Simulation summary

Crystal & System & Theory & Remark & Shortest distance from the molecule's H to the surface's Co [Å] & Elongation of the molecule's most stretched H-H bond on adsorption [%] & Net Bader charge of the adsorbed molecule [e] \\
\hline
methylated amorphous SiO2 (a model of SiOCH), with 2.8 Si-CH3 and 1.4 OH per nm², carrying the product of O-H* + CoCp(CO)2 → O-Co(CO)2* + CpH & H2 adsorbed, slab cell with a surface area of 1.45 nm² & r2SCAN+rVV10 & one patch of a glass that a learned potential made; the slab may have a lower form & 1.70 & 7 & 0.05 \\